AgGaP2SeS5 (space group P1) / HSE06+D3 / mean distance from Se to its nearest neighbour: 2.186 Å
Sn2Pb2Se2STe (space group Amm2, no. 38) / r2SCAN+rVV10 / mean distance from Se to its nearest neighbour: 2.665 Å